DFT results

SiF₂I* → SiF₂* + I* on the Si-terminated C54-TiSi₂(111) surface by RPBE//rev-vdW-DF2 (remark: not checked against measurements) => reaction energy (each species adsorbed separately) -0.03 eV
bare Mo(110), (diisopropylamino)silane adsorbed on a full inhibitor layer of butanethiol (bound by BuSH → C4H9S* + ½ H2; 5.9 per nm²), 1.54 nm² cell, gas at 10 Pa by transition-state theory on rev-vdW-DF2//r2SCAN+rVV10 (remark: not checked against measurements; with estimated vibrations) => log10 of the equilibrium fractional coverage by the intact molecule, ignoring reactions (250 °C) -10.8
gas-phase reaction Hf(N(CH3)2)4 → Hf(CH3NCH2)(N(CH3)2)2 + HN(CH3)2 by optB88-vdW//PBE0-D3(BJ) (remark: the same calculation in ωB97M-V missed its lab check on main-group barriers; the saddle lies below the separated products) => activation enthalpy at 298 K (one step) 147.7 kJ/mol
gaseous WF2(NH2), name: amidodifluorotungsten by B2GP-PLYP-D3(BJ)//ωB97X-D3(BJ) (remark: a ground state's spin is unsure) => electronic energy of the quartet relative to the doublet 0.02 eV
SiOCH, modeled as methylated amorphous SiO₂ with 2.8 Si-CH₃ and 1.4 OH per nm², reaction CoCp(CO)2 → Co(C5H5)(CO)* + CO (CoCp(CO)2 = dicarbonyl(cyclopentadienyl)cobalt), 1.45 nm² periodic slab model by HSE06-D3(BJ)//r2SCAN+rVV10 (remark: not checked against measurements; one patch of a glass that a learned potential made; the slab may have a lower form) => reaction energy (from the separated reactants to the adsorbed products) 1.04 eV, reaction energy (from the separated reactants to the separated products) 1.33 eV, desorption energy of the gaseous product 0.28 eV
Pca21-phase HfO₂ doped with 12.5% Y and 6.25% Si (cation-site basis) and containing 3.12% compensating O vacancies (O-site basis), at zero stress, single quasirandom Hf₂₆Y₄Si₂O₆₂ supercell without domain walls, tensor axes: 1 long axis, 3 along P (P = 0 in fluorite) by hybrid DFT (HSE06) (remark: not checked against measurements; the polar phase is strongly distorted; functionals disagree widely) => piezoelectric constant d33 -2.1 pm/V, piezoelectric constant d33,f of a clamped film (along c) -4.34 pm/V
the gas-phase silylation AlF3 + Si2H6 → Al(SiH3)F2 + SiH3F by PW6B95-D3(BJ)//ωB97X-D3(BJ) (remark: not checked against measurements) => reaction enthalpy at 298 K 34.4 kJ/mol
amorphous Al₂O₃ film surface carrying 7.2 fluorine atoms per nm², reaction Al* + 3 F* + 3 HCOOH(g) → Al vacancy + Al(HCOO)3(g) + 3 HF(g) at a top Al atom (originally bonded to 2 O and 2 F), in-plane supercell area: 1.11 nm2 by HSE06-D3(BJ)//r2SCAN+rVV10 (remark: r2SCAN+rVV10 missed its lab check on which materials etch; one patch of a glass that a learned potential made; the surface is metastable, as it has a lower form) => overall reaction energy per atom removed 3.06 eV